According to r²SCAN, ScAg2Sn in Pmmn has a mean Bader charge on scandium atoms of 1.53 e, a mean Bader charge on silver atoms of -0.47 e and a mean Bader charge on tin atoms of -0.59 e.
According to r²SCAN, Ba2Ca(VO)2(PO4)4 in Pc has a mean Bader charge on barium atoms of 1.73 e, a mean Bader charge on calcium atoms of 1.65 e, a mean Bader charge on vanadium atoms of 2.34 e, a mean Bader charge on phosphorus atoms of 3.86 e and a mean Bader charge on oxygen atoms of -1.40 e.